Calculated properties

We ran HSE06 + Boltzmann transport with a constant mean free path on SrPb (Cmcm, #63) (r2SCAN-relaxed structure, c < a < b) (remark: not checked against measurements) and found that its transverse orbital magnetoresistance Δρ/ρ (averaged over three axes, with field times mean free path at 100 T nm) is 1.2 %, its transverse orbital magnetoresistance Δρ/ρ (averaged over three axes, with field times mean free path at 1000 T nm) is 39 %, its longitudinal orbital magnetoresistance Δρ/ρ (averaged over three axes, with field times mean free path at 100 T nm) is 0.63 % and its longitudinal orbital magnetoresistance Δρ/ρ (averaged over three axes, with field times mean free path at 1000 T nm) is 9.2 %.

We ran r2SCAN + Boltzmann transport with a constant mean free path on γ-TiAl (P4/mmm, #123) (r²SCAN geometry) (remark: not checked against measurements) and found that its transverse orbital magnetoresistance Δρ/ρ (averaged over three axes, with field times mean free path at 100 T nm) is 0.65 %, its transverse orbital magnetoresistance Δρ/ρ (averaged over three axes, with field times mean free path at 1000 T nm) is 20 %, its longitudinal orbital magnetoresistance Δρ/ρ (averaged over three axes, with field times mean free path at 100 T nm) is 0.35 % and its longitudinal orbital magnetoresistance Δρ/ρ (averaged over three axes, with field times mean free path at 1000 T nm) is 11 %.

When CaRh6As4 (P-6m2, #187) (r²SCAN geometry) is calculated with HSE06 + Boltzmann transport with a constant mean free path (remark: not checked against measurements), the transverse orbital magnetoresistance Δρ/ρ (averaged over three axes, with field times mean free path at 100 T nm) is 1.5 %, the transverse orbital magnetoresistance Δρ/ρ (averaged over three axes, with field times mean free path at 1000 T nm) is 47 %, the longitudinal orbital magnetoresistance Δρ/ρ (averaged over three axes, with field times mean free path at 100 T nm) is 0.94 % and the longitudinal orbital magnetoresistance Δρ/ρ (averaged over three axes, with field times mean free path at 1000 T nm) is 19 %.

We ran HSE06 + Boltzmann transport with a constant mean free path on ZrNi2Al5 (I4/mmm) (r2SCAN structure) (remark: not checked against measurements) and found that its transverse orbital magnetoresistance Δρ/ρ (averaged over three axes, with field times mean free path at 100 T nm) is 1.4 %, its transverse orbital magnetoresistance Δρ/ρ (averaged over three axes, with field times mean free path at 1000 T nm) is 42 %, its longitudinal orbital magnetoresistance Δρ/ρ (averaged over three axes, with field times mean free path at 100 T nm) is 0.55 % and its longitudinal orbital magnetoresistance Δρ/ρ (averaged over three axes, with field times mean free path at 1000 T nm) is 16 %.

When Bi4I (C2/m, #12) (relaxed using the r2SCAN functional, b the shortest axis and a the longest) is calculated with r2SCAN + Boltzmann transport with a constant mean free path (remark: not checked against measurements; without dispersion, so weakly bound layers or chains may lie too far apart), the transverse orbital magnetoresistance Δρ/ρ (averaged over three axes, with field times mean free path at 100 T nm) is 4.8 %, the transverse orbital magnetoresistance Δρ/ρ (averaged over three axes, with field times mean free path at 1000 T nm) is 100 %, the longitudinal orbital magnetoresistance Δρ/ρ (averaged over three axes, with field times mean free path at 100 T nm) is 3.2 % and the longitudinal orbital magnetoresistance Δρ/ρ (averaged over three axes, with field times mean free path at 1000 T nm) is 57 %.

When Hf2CuSi4 (Cmcm, #63) (r2SCAN-relaxed structure, c < a < b) is calculated with HSE06 + Boltzmann transport with a constant mean free path (remark: not checked against measurements), the transverse orbital magnetoresistance Δρ/ρ (averaged over three axes, with field times mean free path at 100 T nm) is 3.4 %, the transverse orbital magnetoresistance Δρ/ρ (averaged over three axes, with field times mean free path at 1000 T nm) is 88 %, the longitudinal orbital magnetoresistance Δρ/ρ (averaged over three axes, with field times mean free path at 100 T nm) is 1.5 % and the longitudinal orbital magnetoresistance Δρ/ρ (averaged over three axes, with field times mean free path at 1000 T nm) is 21 %.

When β-NbPt3 (r²SCAN geometry, a < b < c setting) is calculated with r2SCAN + Boltzmann transport with a constant mean free path (remark: not checked against measurements), the transverse orbital magnetoresistance Δρ/ρ (averaged over three axes, with field times mean free path at 100 T nm) is 1.7 %, the transverse orbital magnetoresistance Δρ/ρ (averaged over three axes, with field times mean free path at 1000 T nm) is 54 %, the longitudinal orbital magnetoresistance Δρ/ρ (averaged over three axes, with field times mean free path at 100 T nm) is 0.78 % and the longitudinal orbital magnetoresistance Δρ/ρ (averaged over three axes, with field times mean free path at 1000 T nm) is 18 %.

We ran r2SCAN + spin-orbit coupling + Boltzmann transport with a constant mean free path on Cr3Si-type Nb3Si (r²SCAN geometry) (remark: not checked against measurements; the lattice has imaginary phonons at 295 K in one or more functionals) and found that its transverse orbital magnetoresistance Δρ/ρ (averaged over three axes, with field times mean free path at 100 T nm) is 2.1 %, its transverse orbital magnetoresistance Δρ/ρ (averaged over three axes, with field times mean free path at 1000 T nm) is 48 %, its longitudinal orbital magnetoresistance Δρ/ρ (averaged over three axes, with field times mean free path at 100 T nm) is 0.92 % and its longitudinal orbital magnetoresistance Δρ/ρ (averaged over three axes, with field times mean free path at 1000 T nm) is 16 %.

We ran HSE06 + Boltzmann transport with a constant mean free path on LaIr2Si2 (I4/mmm, #139) (r²SCAN geometry) (remark: not checked against measurements) and found that its transverse orbital magnetoresistance Δρ/ρ (averaged over three axes, with field times mean free path at 100 T nm) is 0.33 %, its transverse orbital magnetoresistance Δρ/ρ (averaged over three axes, with field times mean free path at 1000 T nm) is 15 %, its longitudinal orbital magnetoresistance Δρ/ρ (averaged over three axes, with field times mean free path at 100 T nm) is 0.18 % and its longitudinal orbital magnetoresistance Δρ/ρ (averaged over three axes, with field times mean free path at 1000 T nm) is 12 %.

When Pt5InAs (P4/mmm) (r2SCAN structure) is calculated with r2SCAN + Boltzmann transport with a constant mean free path (remark: not checked against measurements), the transverse orbital magnetoresistance Δρ/ρ (averaged over three axes, with field times mean free path at 100 T nm) is 1.6 %, the transverse orbital magnetoresistance Δρ/ρ (averaged over three axes, with field times mean free path at 1000 T nm) is 47 %, the longitudinal orbital magnetoresistance Δρ/ρ (averaged over three axes, with field times mean free path at 100 T nm) is 0.37 % and the longitudinal orbital magnetoresistance Δρ/ρ (averaged over three axes, with field times mean free path at 1000 T nm) is 12 %.

We ran PBEsol + Boltzmann transport with a constant mean free path on Td-WTe2 (r²SCAN geometry, a < b < c setting) (remark: not checked against measurements; without dispersion, so weakly bound layers or chains may lie too far apart; its Fermi surface is small, so slight doping could change this greatly) and found that its transverse orbital magnetoresistance Δρ/ρ (averaged over three axes, with field times mean free path at 100 T nm) is 3.3 %, its transverse orbital magnetoresistance Δρ/ρ (averaged over three axes, with field times mean free path at 1000 T nm) is 110 %, its longitudinal orbital magnetoresistance Δρ/ρ (averaged over three axes, with field times mean free path at 100 T nm) is 1.1 % and its longitudinal orbital magnetoresistance Δρ/ρ (averaged over three axes, with field times mean free path at 1000 T nm) is 13 %.

When LaCo2B2 (I4/mmm, #139) (r²SCAN geometry) is calculated with LAK + Boltzmann transport with a constant mean free path (remark: not checked against measurements), the transverse orbital magnetoresistance Δρ/ρ (averaged over three axes, with field times mean free path at 100 T nm) is 0.73 %, the transverse orbital magnetoresistance Δρ/ρ (averaged over three axes, with field times mean free path at 1000 T nm) is 19 %, the longitudinal orbital magnetoresistance Δρ/ρ (averaged over three axes, with field times mean free path at 100 T nm) is 0.35 % and the longitudinal orbital magnetoresistance Δρ/ρ (averaged over three axes, with field times mean free path at 1000 T nm) is 9.6 %.